tetragonal BFe5Si2 (I4/mcm, tetragonal) by DFT-PBEsol (remark: the magnetic order is undecided) → maximum on-site magnetic moment 1.80 Bohr magnetons, spontaneous magnetization 1.12 T, abs(P(E_F)) 36 %, lowest energy among non-FM spin configurations, referenced to FM 0.0 meV per magnetic atom
orthorhombic MnMoO6Se (P2_12_12, orthorhombic) by r2SCAN+U+rVV10 → maximum on-site magnetic moment 4.20 Bohr magnetons, spontaneous magnetization 0.00 T, lowest energy among non-FM spin configurations, referenced to FM -8 meV per magnetic atom
tetragonal AlFe6Si (P4/mmm, tetragonal) by DFT-r2SCAN → maximum on-site magnetic moment 2.71 Bohr magnetons, spontaneous magnetization 1.79 T, abs(P(E_F)) 41 %, lowest energy among non-FM spin configurations, referenced to FM 113 meV per magnetic atom; vs expt.: Fe3Al0.5Si0.5 (alloy, Fm-3m): saturation moment per atom 1.18 μB (spontaneous magnetisation at 300 K, vibrating sample magnetometer)
rhombohedral Al3MnTa2 (R-3m, rhombohedral) by DFT-r2SCAN → maximum on-site magnetic moment 2.91 Bohr magnetons, spontaneous magnetization 0.00 T, abs(P(E_F)) 0.00 %, lowest energy among non-FM spin configurations, referenced to FM -13 meV per magnetic atom
triclinic As23Cd12Mn (P1, triclinic) by r2SCAN+rVV10 → maximum on-site magnetic moment 3.79 Bohr magnetons, spontaneous magnetization 0.00 T, lowest energy among non-FM spin configurations, referenced to FM -8 meV per magnetic atom
Y3Tl (P63/mmc) by DFT-r2SCAN → maximum on-site magnetic moment 0.41 Bohr magnetons, spontaneous magnetization 0.19 T, abs(P(E_F)) 80 %, lowest energy among non-FM spin configurations, referenced to FM 14 meV per magnetic atom
hexagonal CuGdSi (P6_3/mmc, hexagonal) by DFT-r2SCAN (remark: the magnetic order is undecided) → maximum on-site magnetic moment 7.08 Bohr magnetons, spontaneous magnetization 1.45 T, abs(P(E_F)) 66 %, lowest energy among non-FM spin configurations, referenced to FM 5 meV per magnetic atom; vs expt.: CuGdSi (AlB2 type, P6/mmm): saturation moment per atom 2.3 μB
rhombohedral Ge15O56Sc16V (R-3m, rhombohedral) by DFT-r2SCAN (remark: the magnetic order is undecided) → maximum on-site magnetic moment 0.78 Bohr magnetons, spontaneous magnetization 0.01 T
trigonal Ba3NiO9Ta2 (P-3m1, trigonal) by DFT-r2SCAN → maximum on-site magnetic moment 1.69 Bohr magnetons, spontaneous magnetization 0.00 T, lowest energy among non-FM spin configurations, referenced to FM -1 meV per magnetic atom
tetragonal B2Mn2Sc (I4/mmm, tetragonal) by DFT-r2SCAN → maximum on-site magnetic moment 2.47 Bohr magnetons, spontaneous magnetization 0.00 T, abs(P(E_F)) 0.00 %, lowest energy among non-FM spin configurations, referenced to FM -186 meV per magnetic atom
rhombohedral O56Pt15Sc16V (R-3m, rhombohedral) by DFT-r2SCAN (remark: the magnetic order is undecided) → maximum on-site magnetic moment 0.77 Bohr magnetons, spontaneous magnetization 0.01 T
orthorhombic In31P32Ru (Cmm2, orthorhombic) by r2SCAN+rVV10 → maximum on-site magnetic moment 0.33 Bohr magnetons, spontaneous magnetization 0.00 T, lowest energy among non-FM spin configurations, referenced to FM -22 meV per magnetic atom